First-principles data

## an S vacancy with added H near the interface of amorphous HfO2 on monolayer MoS2, 1.5 Å into the monolayer MoS2 from interface 1
HSE06+D3(BJ) results
remark: one site in one model; the passivant doesn't stay bonded at the defect; its depth differs with its charge; not checked against measurements
binding energy (positive if bound) relative to interstitial H 0.2 Å into the amorphous HfO2 (Fermi level at the VBM of monolayer MoS2): -0.16 eV
binding energy (positive if bound) relative to interstitial H 0.2 Å into the amorphous HfO2 (Fermi level at mid-gap of monolayer MoS2): 0.03 eV
binding energy (positive if bound) relative to interstitial H 0.2 Å into the amorphous HfO2 (Fermi level at the CBM of monolayer MoS2): 0.42 eV

## bixbyite indium oxide, substitutional Zn impurity at the In site complexed with F at an interstitial site, minimum-energy configuration at every charge state
HSE06 results
remark: the supercell may bias an open shell's anisotropy; not checked against measurements
slope of the formation energy with tensile biaxial strain in the (001) plane (charge -1, Fermi level at the valence band top, minimum over orientations): -64 meV/%
slope of the formation energy with tensile biaxial strain in the (001) plane (charge -1, Fermi level at the valence band top, maximum over orientations): -27 meV/%
slope of the formation energy with tensile strain under uniaxial stress along [110] (charge -1, Fermi level at the valence band top, minimum over orientations): -71 meV/%
slope of the formation energy with tensile strain under uniaxial stress along [110] (charge -1, Fermi level at the valence band top, maximum over orientations): 27 meV/%

## first TS for cleaving the Si-O bond of an organosilicate low-k cluster, Si(CH3)(OH)2-OSiH3, by aqueous H3PO4, 1 further explicit water, etchant at 1 mol/L, associative path; at this point: Si-O forms and H transfer
B3LYP-D4/C-PCM results
Si-O distance (bond to the leaving group): 1.786 Å
magnitude of the imaginary frequency: 111 cm-1
Si-O distance (forming bond): 2.434 Å
angle between the forming bond and the bond to the leaving group: 170 degrees

## Ru_2 cluster on the clean m-WO3(001) surface, minimum-energy surface-parallel geometry
r2SCAN+rVV10 results
remark: an atom lies within the surface
shortest Ru-Ru distance within the cluster: 2.51 Å
shortest distance to a surface O atom: 1.96 Å
net Bader charge on the cluster: 1.69 e
net Hirshfeld spin moment on the cluster: 1.8 μB
adhesion energy against the free cluster frozen in this shape (positive if bound): 5.52 eV